Simulation summary

beta-N4Si3, Os substituting for Si (OsSi), charge +1, spin 1/2, about Cs symmetry, nucleus: Os with 4 N at 1.84 to 1.96 Å, part of the defect and with the most spin by DFT-HSE06 (remark: transition-metal guests' couplings missed their lab check; much of the isotropic part may be the PAW potential's error; the PAW potential made test molecules' isotropic parts too large; the orbital term is left out, and may be large; the isotropic part lacks core polarization; in a test radical the isotropic part was over 25% off the all-electron value) => principal ¹⁸⁹Os hyperfine value (smallest in size) -185 MHz, principal ¹⁸⁹Os hyperfine value (middle in size) -214 MHz, principal ¹⁸⁹Os hyperfine value (largest in size) -419 MHz